Computed values

| crystal | case | method | remark | result |
|---|---|---|---|---|
| Ru4 cluster adsorbed on clean GaN(10$\bar{1}$0) | lowest flat-lying form | r2SCAN+rVV10 | - | minimum Ru–Ru distance within the cluster 2.25 angstrom; min. distance to a surface nitrogen atom 1.93 angstrom; cluster charge by Bader (QTAIM) partitioning 0.38 e; total Hirshfeld spin moment of the cluster 1.6 μ_B; E$_{adh}$, frozen free-cluster reference (positive = bound) 7.15 eV |
| Ru5 cluster adsorbed on clean RuAl(110) | lowest flat-lying form | DFT (PBEsol) | - | minimum Ru–Ru distance within the cluster 2.37 angstrom; min. distance to a surface ruthenium atom 2.35 angstrom; cluster charge by Bader (QTAIM) partitioning -1.80 e; total Hirshfeld spin moment of the cluster 0.0 μ_B; E$_{adh}$, frozen free-cluster reference (positive = bound) 16.69 eV |
| Cu(100)-supported Ru6 cluster | lowest heaped or upright form | r2SCAN+rVV10 | - | minimum Ru–Ru distance within the cluster 2.26 angstrom; min. distance to a surface copper atom 2.56 angstrom; cluster charge by Bader (QTAIM) partitioning 0.00 e; total Hirshfeld spin moment of the cluster 2.2 μ_B; E$_{adh}$, frozen free-cluster reference (positive = bound) 10.90 eV |
| 4-atom Ru cluster on α-cristobalite SiO$_{2}$(101) at 4.9 F nm⁻² | lowest heaped or upright form | r2SCAN+rVV10 | the program warned about an electronic state | minimum Ru–Ru distance within the cluster 2.26 angstrom; min. distance to a surface oxygen atom 2.11 angstrom; cluster charge by Bader (QTAIM) partitioning 0.34 e; total Hirshfeld spin moment of the cluster 4.0 μ_B; E$_{adh}$, frozen free-cluster reference (positive = bound) 1.86 eV |
| 1T-HfS$_{2}$-monolayer-supported Ru3 cluster | lowest heaped or upright form | r2SCAN+rVV10 | the heaped form may be barely stable, or a saddle | minimum Ru–Ru distance within the cluster 2.11 angstrom; min. distance to a surface sulfur atom 2.31 angstrom; cluster charge by Bader (QTAIM) partitioning 0.34 e; total Hirshfeld spin moment of the cluster 0.1 μ_B; E$_{adh}$, frozen free-cluster reference (positive = bound) 4.06 eV |
| Ru2 cluster adsorbed on clean ZrN(100) | lowest flat-lying form | r2SCAN+rVV10 | - | minimum Ru–Ru distance within the cluster 2.78 angstrom; min. distance to a surface nitrogen atom 1.94 angstrom; cluster charge by Bader (QTAIM) partitioning -1.38 e; total Hirshfeld spin moment of the cluster 0.4 μ_B; E$_{adh}$, frozen free-cluster reference (positive = bound) 8.03 eV |
| 1T-PtSe$_{2}$-monolayer-supported Ru5 cluster | lowest heaped or upright form | r2SCAN+rVV10 | - | minimum Ru–Ru distance within the cluster 2.26 angstrom; min. distance to a surface selenium atom 2.31 angstrom; cluster charge by Bader (QTAIM) partitioning 0.79 e; total Hirshfeld spin moment of the cluster 4.3 μ_B; E$_{adh}$, frozen free-cluster reference (positive = bound) 6.43 eV |
| Ru_5 supported on β-Si$_{3}$N$_{4}$ (10$\bar{1}$0) with 4.5 NH$_{2}$ per nm² and 4.5 NH per nm² | lowest heaped or upright form | r2SCAN+rVV10 | may include a change of the surface itself; an atom lies within the surface | minimum Ru–Ru distance within the cluster 2.28 angstrom; min. distance to a surface nitrogen atom 2.19 angstrom; cluster charge by Bader (QTAIM) partitioning -0.16 e; total Hirshfeld spin moment of the cluster 0.0 μ_B; E$_{adh}$, frozen free-cluster reference (positive = bound) 4.64 eV |
| cluster of 3 Ru atoms on the clean rutile TiO$_{2}$(110) surface | lowest heaped or upright form | r2SCAN+rVV10 | depends on the slab's thickness | minimum Ru–Ru distance within the cluster 2.34 angstrom; min. distance to a surface oxygen atom 2.16 angstrom; cluster charge by Bader (QTAIM) partitioning 0.72 e; total Hirshfeld spin moment of the cluster 6.0 μ_B; E$_{adh}$, frozen free-cluster reference (positive = bound) 4.59 eV |
| Mo(110)-supported Ru4 cluster | lowest flat-lying form | r2SCAN+rVV10 | - | minimum Ru–Ru distance within the cluster 2.83 angstrom; min. distance to a surface molybdenum atom 2.35 angstrom; cluster charge by Bader (QTAIM) partitioning -2.18 e; total Hirshfeld spin moment of the cluster 0.0 μ_B; E$_{adh}$, frozen free-cluster reference (positive = bound) 20.80 eV |
| Ru3 cluster adsorbed on monolayer MoS$_{2}$ | lowest heaped or upright form | r2SCAN+rVV10 | - | minimum Ru–Ru distance within the cluster 2.41 angstrom; min. distance to a surface sulfur atom 2.15 angstrom; cluster charge by Bader (QTAIM) partitioning 0.66 e; total Hirshfeld spin moment of the cluster 3.5 μ_B; E$_{adh}$, frozen free-cluster reference (positive = bound) 4.39 eV |
| Ru_6 on graphene | lowest heaped or upright form | r2SCAN+rVV10 | - | minimum Ru–Ru distance within the cluster 2.42 angstrom; min. distance to a surface carbon atom 2.23 angstrom; cluster charge by Bader (QTAIM) partitioning 0.77 e; total Hirshfeld spin moment of the cluster 7.0 μ_B; E$_{adh}$, frozen free-cluster reference (positive = bound) 2.93 eV |
| a 2-atom Ru cluster on bare CoSi2(111), ending in a Si-Co-Si trilayer | lowest flat-lying form | r2SCAN+rVV10 | the flat form isn't level | minimum Ru–Ru distance within the cluster 2.55 angstrom; min. distance to a surface silicon atom 2.31 angstrom; cluster charge by Bader (QTAIM) partitioning -0.85 e; total Hirshfeld spin moment of the cluster 1.7 μ_B; E$_{adh}$, frozen free-cluster reference (positive = bound) 9.77 eV |
| Ru4 cluster adsorbed on clean TiC(100) | lowest flat-lying form | r2SCAN+rVV10 | - | minimum Ru–Ru distance within the cluster 2.39 angstrom; min. distance to a surface carbon atom 1.93 angstrom; cluster charge by Bader (QTAIM) partitioning -0.05 e; total Hirshfeld spin moment of the cluster 5.2 μ_B; E$_{adh}$, frozen free-cluster reference (positive = bound) 11.06 eV |
| 3-atom Ru cluster on θ-TaN(0001) terminated by one monolayer of NH in the next N positions | lowest flat-lying form | DFT (PBEsol) | an idealized termination | minimum Ru–Ru distance within the cluster 2.21 angstrom; min. distance to a surface hydrogen atom 1.93 angstrom; cluster charge by Bader (QTAIM) partitioning 0.87 e; total Hirshfeld spin moment of the cluster 0.0 μ_B; E$_{adh}$, frozen free-cluster reference (positive = bound) 3.50 eV |
| 1T-SnS$_{2}$-monolayer-supported Ru3 cluster | lowest heaped or upright form | r2SCAN+rVV10 | - | minimum Ru–Ru distance within the cluster 2.34 angstrom; min. distance to a surface sulfur atom 2.17 angstrom; cluster charge by Bader (QTAIM) partitioning 0.85 e; total Hirshfeld spin moment of the cluster 2.1 μ_B; E$_{adh}$, frozen free-cluster reference (positive = bound) 6.78 eV |